Calculated properties

Within r2SCAN, Co substitution for Al at the Al-terminated θ-CuAl2(001) ∥ Ta-terminated WC-type TaN(0001) CSL interface (one solute atom per 1.08 nm², matched at 3:15 surface cells, rotated by 15°, TaN strained by 0.1% and -3.7%) (remark: not checked against measurements; an idealized interface, with no sites tried inside the TaN; a lower, rearranged form isn't counted) is found to have a segregation energy from a substitutional site in bulk CuAl2 (negative if bound) (most stable site) of -0.78 eV.